Crystal, Symmetry, Case, Functional, Remark, Result
reaction Nb(N(CH3)2)5* → Nb(CH3NCH2)(N(CH3)2)4* + H* on Si-terminated NbSi2(10-12), -, -, harmonic transition-state theory on optB88-vdW//rev-vdW-DF2, the same calculation in rev-vdW-DF2 missed its lab check on barriers, "log10 of the forward rate constant in s⁻¹ (200 °C) 10.9; log10 of the forward rate constant in s⁻¹ (300 °C) 11.4; log10 of the forward rate constant in s⁻¹ (400 °C) 11.8; log10 of the backward rate constant in s⁻¹ (300 °C, per site at unit coverages) 8.9; log10 of the reaction probability per collision from the gas (300 °C) 0.0"
"W(110), with half a layer of O in threefold hollows (2×1)", -, "butanethiol adsorbed, 1.13 nm² cell", r2SCAN+rVV10, -, "change in the cell's dipole moment on adsorption (positive if its positive end points outward) 0.63 e Å; change in work function on adsorption -1.02 eV; zero-point correction to the adsorption energy 0.03 eV; harmonic entropy of adsorption (250 °C, 1 bar) -184 J/(mol K)"
"amorphous multicomponent oxide with In, Ga and Zn cations in a mole ratio of 2:3:1", -, "O atom (bonded to 1 In and 2 Ga; 3.41 Å from the defect) at interstitial H (charge -1; as a hydroxyl; nearest metals Ga at 2.5 Å, Ga at 2.7 Å, In at 2.8 Å, In at 3.0 Å and Ga at 3.2 Å)", r²SCAN, "such values missed their lab check; a learned potential made the glass; it may ionize in a larger cell; metals trap two of the electrons, and in HSE06 such forms are almost never as stable as charge +1", quadrupole coupling C_Q of ¹⁷O 4.44 MHz; field-gradient asymmetry η 0.66
Ge(111):Cl, -, "reaction H(g) + Cl* → HCl(g) (abstraction by a radical) at a surface Ge atom, A = 1.25 nm² per surface cell", transition-state theory on HSE06-D3(BJ)//r2SCAN+rVV10 with a CCSD(T) cluster correction, r2SCAN+rVV10 missed its lab check on barriers, "log10 of the rate of crossing the barrier in s⁻¹ (from the gas at 1 Torr, per free site, 300 °C) 4.4; log10 of the rate of crossing the barrier in s⁻¹ (from the gas at 1 Torr, per free site, 400 °C) 4.7; log10 of the rate of crossing the barrier in s⁻¹ (from the gas at 1 Torr, per free site, 500 °C) 4.9"
reaction of adsorbed Al(CH3)3 with adsorbed TiF4 to give adsorbed Al(CH3)3F and adsorbed TiF3 on Al-terminated γ-TiAl(110), -, -, harmonic transition-state theory on optB88-vdW//rev-vdW-DF2, "the same calculation in rev-vdW-DF2 missed its lab check on barriers; a much lower path may exist; only an estimate, as no saddle converged; further bonds break past the saddle", "log10 of the forward rate constant in s⁻¹ (200 °C, per site at unit coverages) -5.0; log10 of the forward rate constant in s⁻¹ (300 °C, per site at unit coverages) -1.9; log10 of the forward rate constant in s⁻¹ (400 °C, per site at unit coverages) 0.3; log10 of the backward rate constant in s⁻¹ (300 °C, per site at unit coverages) 1.9"
reaction Ru(EtCp)(dmpd)* → Ru(CH3C(CH)CHC(CH2)CH3)(EtCp)* + H* on Ru(0001) precovered with 5.0 O per nm², -, "1.59 nm² cell, dmpd: 2,4-dimethylpentadienyl", optB88-vdW//rev-vdW-DF2, the same calculation in rev-vdW-DF2 missed its lab check on clean surfaces' barriers; any barrier to entering the layer is left out, energy of the transition state relative to the gas-phase reactant -0.90 eV
a-HfO2/a-In3GaZn2O8 stack, -, interface index 1, HISS, one small model of the interface; the same calculation in HSE06 missed its lab check, valence band offset (VBM of amorphous In3GaZn2O8 less that of amorphous HfO2) 0.46 eV; conduction band offset (CBM of amorphous HfO2 less that of amorphous In3GaZn2O8) 2.71 eV
diamond cubic Si, Fd-3m, "complex formed by C at an interstitial site and a Ga substitutional, μ_tot(q = 0) = 1 μB, μ_tot(q = -1) = 0 μB, q = 0 in a metastable atomic configuration", HSE06 + one-dimensional multiphonon theory, "other routes probably dominate; such values missed their lab check badly, and real capture can be far faster", direct multiphonon capture cross-section at 300 K (electron capture at charge 0) 4.5e-18 cm²; direct multiphonon capture cross-section at 150 K (electron capture at charge 0) 6.1e-19 cm²; direct multiphonon capture cross-section at 450 K (electron capture at charge 0) 2e-17 cm²; direct multiphonon capture coefficient at 300 K (electron capture at charge 0) 9.2e-11 cm³/s; activation energy of the capture cross-section near 300 K (electron capture at charge 0) 0.09 eV
aqueous species Sb(C2O4)(OH)2⁻, -, "seesaw, singlet, ligand bound by 2 carboxyl O; ligand, in any protonation state: oxalate", B3LYP-D4/C-PCM with no outer waters, -, highest harmonic wavenumber 3765 cm-1
non-crystalline Ga-Zn oxide of metal composition Ga:Zn = 5:1, -, "O atom (bonded to 2 Ga and 1 Zn; 2.88 Å from the defect) at interstitial H (charge -1; as H on metal; nearest metals Ga at 1.7 Å, Ga at 2.0 Å, Ga at 2.5 Å, Zn at 2.9 Å and Ga at 3.1 Å)", r²SCAN, such values missed their lab check; a learned potential made the glass; usually not the lowest form at this charge, quadrupole coupling C_Q of ¹⁷O 3.38 MHz; field-gradient asymmetry η 0.20
reaction Co(Me-amd)2(g) + 2 SiH3N(CH3)2(g) → CoSi2(s) + HMe-amd(g) + CH3NCNCH3(g) + 2 HN(CH3)2(g) + 1/2 C2H4(g) + 2 H2(g), -, "HMe-amd: N,N'-dimethylacetamidine, Me-amd: N,N'-dimethylacetamidinate", optB88-vdW//rev-vdW-DF2, "this method missed its lab check, putting depositions too far uphill", electronic reaction energy -0.37 eV; reaction free energy with each gas at 1 bar (200 °C) -2.41 eV; reaction free energy with each gas at 1 bar (300 °C) -2.82 eV; reaction free energy with each gas at 1 bar (400 °C) -3.24 eV
clean (110) facet of Mo, -, "reaction Mo(NtBu)2(NMe2)2 → Mo(NtBu)(NMe2)2* + NtBu* (Mo(NtBu)2(NMe2)2 = bis(tert-butylimido)bis(dimethylamido)molybdenum) at a full inhibitor layer of butylphosphonic acid (bound by BuPO3H2 → PC4H10O3* + ½ H2; 5.9 per nm²), less one molecule per cell,, at a gas pressure of 10 Pa, in a 1.54 nm² simulation cell", transition-state theory on rev-vdW-DF2//r2SCAN+rVV10, "not checked against measurements; a structure isn't fully relaxed; a surface atom is drawn up, over an unknown barrier; from a constrained structure, not a true saddle; its electronic state is in doubt; the final products' energy is unknown; the reference layer relaxed to a lower form; with estimated vibrations", "log10 of the net rate per site in s⁻¹, ignoring competing reactions (150 °C) -89.4; log10 of the net rate per site in s⁻¹, ignoring competing reactions (250 °C) -73.5; log10 of the net rate per site in s⁻¹, ignoring competing reactions (350 °C) -62.7"
Si(OSiH3)2(OH)–CH3 in aqueous solution, -, prior to attack on the bond marked by the dash, ωB97M-V/SMD//B3LYP-D4, -, Si-C Wiberg bond order (bond to the leaving group) 0.81; intrinsic atomic orbital charge on the central Si 1.85 e; intrinsic atomic orbital charge on the leaving C -0.94 e; HOMO energy -10.955 eV; LUMO energy (may be a diffuse state) 0.766 eV
Si2Cl6 adsorbed on bare anatase TiO2(101), -, "coverage 0.86 per nm², intact", r2SCAN+rVV10, "at best metastable, as a reacted form is lower in r2SCAN+rVV10", net Bader charge on the adsorbate 0.04 e; vacuum level shift on adsorption -0.29 eV
transformation of H2O plus SiF2(OH)(OSiF3) into SiF3(OH) plus SiF2(OH)2 under aqueous conditions, -, "pure water as a continuum only, non-dissociated solutes at 1 mol/L", r2SCAN-D4/SMD//B3LYP-D4, checked against only a few measurements, Gibbs energy of reaction at 25 °C -10.7 kJ/mol
amorphous In-Zn-O (In:Zn = 2:1) containing one interstitial O2 molecule, -, "site beside a cavity, triplet O2 when q = 0, no metal–O bond at either end", r²SCAN, "a learned potential made the glass; not checked against measurements, and a related check on crystals missed; one site in one model", transition level below conduction band (0/-2) 0.53 eV; transition level below conduction band (0/-1) 0.67 eV; transition level below conduction band (-1/-2) 0.39 eV
electron-impact dissociative attachment of CFClI gas forming CClI and F⁻, -, -, PBE0-D3(BJ)//ωB97X-D3(BJ), not checked against measurements, thermochemical threshold energy at 0 K 1.19 eV
gaseous TaCl3, -, -, ωB97M(2)//PBE0-D3(BJ), a ground state's spin is unsure, energy of the triplet relative to the singlet 6.4 kJ/mol
a (110) superlattice of rutile TiO2 and SiO2, -, "1 and 1 cation planes in turn, stress-free, space group Pmm2, the ideal rutile cell's axes a ≤ b, single domain at 0 K and fixed strain", LDA, "the same calculation in r2SCAN+rVV10 missed its lab check; the cell is polar, so this may be a frozen ferroelectric's response; undoped rutile TiO2 comes out much too soft", lowest principal static permittivity 24.4; middle principal static permittivity 34.0; highest principal static permittivity 42.1
low quartz (SiO2), -, "complex formed by C at the Si position and C at the O position, charge -1, spin 1/2, about C1 symmetry, nucleus: Si with 3 O at 1.63 to 1.66 Å and 1 C at 1.85 Å, 1.85 Å from the atom with the most spin", DD-PBE0 on HSE06 geometries, this charge is never the stable one; the isotropic part lacks core polarization, isotropic ²⁹Si hyperfine coupling a 52.2 MHz; axial ²⁹Si hyperfine coupling b (A∥ = a + 2b) -3.35 MHz
wurtzite AlN, P63mc, "Y on Al's site next to a vacancy of Al, net spin 2 μB at charge -1 and 1 μB at charge -2, in a metastable form at charge -1", HSE06, "other motions may carry the capture; the carrier moves to other atoms on the way, and a lower barrier may exist; such barriers missed their lab check, and real ones can be far lower", Marcus capture barrier (hole capture at charge -2) 0.73 eV
"amorphous multicomponent oxide with In, Ga and Zn cations in a mole ratio of 10:1:1", -, "O atom (bonded to 3 In; 3.59 Å from the defect) at an O vacancy (charge 0; the missing O was bonded to 3 In; nearest metals In at 1.7 Å, In at 2.1 Å, In at 2.1 Å, In at 3.1 Å and In at 3.6 Å)", LAK on r2SCAN geometries, such values missed their lab check; a learned potential made the glass, quadrupole coupling C_Q of ¹⁷O 3.57 MHz
gas-phase reaction SiH3N(C(CH3)(NCH(CH3)2))(CH(CH3)2) → HiPr-amd + SiH2, -, "HiPr-amd: N,N'-diisopropylacetamidine", r2SCAN+rVV10//PBE0-D3(BJ), not checked against measurements, reaction enthalpy at 298 K 286.2 kJ/mol
the gas-phase dissociation TaCl5(CO)⁺ → TaCl5⁺ + CO, -, -, ωB97M-V//ωB97X-D3(BJ), not checked against measurements, dissociation energy at 0 K 0.58 eV
gaseous Zn(SiH3), -, name: (silyl)zinc, r2SCAN-D4//ωB97X-D3(BJ), not checked against measurements, vertical ionization energy 7.28 eV; adiabatic ionization energy 7.04 eV; vertical electron affinity 0.92 eV; adiabatic electron affinity 1.21 eV; anion vertical detachment energy 1.47 eV
oxidative addition reaction PtCl2(CO) + H2 → PtH2Cl2(CO) in the gas phase, -, -, transition-state theory with Eckart tunneling on PBE0-D3(BJ)//ωB97X-D3(BJ), "the same calculation in ωB97M-V missed its lab check on rates; overstated, as the saddle lies below the reactants; may be far slower at low pressure", "log10 of the rate constant in cm³ molecule⁻¹ s⁻¹ (100 °C, high-pressure limit) -11.5; log10 of the rate constant in cm³ molecule⁻¹ s⁻¹ (200 °C, high-pressure limit) -11.5; log10 of the rate constant in cm³ molecule⁻¹ s⁻¹ (300 °C, high-pressure limit) -11.4; log10 of the rate constant in cm³ molecule⁻¹ s⁻¹ (400 °C, high-pressure limit) -11.4"
Gd-doped 180° (100) domain wall (Gd on the Zr site) in the polar orthorhombic Pca2_1 phase of ZrO2, -, "with the tetragonal pattern reversed and the polar layers in register, charge -1, defect at (0, 0, 0) of the non-polar parent's cell, one defect per 51 Å² of wall", r2SCAN+rVV10, "not checked against measurements; uncorrected for its images' field, which can attract the wall", binding energy to the wall (positive if they attract) 0.166 eV; size of its energy difference between the two domains 0.001 eV
the product complex of the gas-phase ligand exchange Ni(CH2CHCH2)2 + Si2H6 → NiH(CH2CHCH2) + CH2CHCH2SiH2SiH3, -, singlet, ωB97M-V//ωB97X-D3(BJ), not checked against measurements, enthalpy at 298 K relative to the separated reactants -24.2 kJ/mol
the reaction CH3CH(CH3)NC(CH3)NC(CH2)CH2* → CH3C(CH3)NC(CH3)NC(CH2)CH2* + H* on Cu(111), -, -, RPBE//rev-vdW-DF2, -, activation barrier from the adsorbed reactant 1.29 eV
clean RuAl(110) slab, -, "N atom (bonded to 2 H, and to 2 Ru of the surface) of intact adsorbed NH2, 1.00 nm⁻² coverage", PBEsol ΔSCF on r2SCAN+rVV10 geometries, "its lab check passed, but had no case like this", "core-level N 1s binding energy (from the Fermi level, calibrated to one measured line) 398.52 eV"
gas-phase dissociative electron attachment e⁻ + Ta(NtBu)(NEtMe)2 → Ta(NEtMe)2⁻ + NtBu, -, -, r2SCAN-D4//ωB97X-D3(BJ), not checked against measurements; a ground state's spin is unsure, thermochemical threshold energy at 0 K 5.83 eV
non-crystalline In-Zn oxide of metal composition In:Zn = 1:2, -, "O atom (bonded to 1 In and 3 Zn at 1.95 to 2.13 Å), sample 1, generated by quenching, no defect introduced", HSE06 on r2SCAN geometries, such values missed their lab check; a learned potential made the glass, quadrupole coupling C_Q of ¹⁷O 2.17 MHz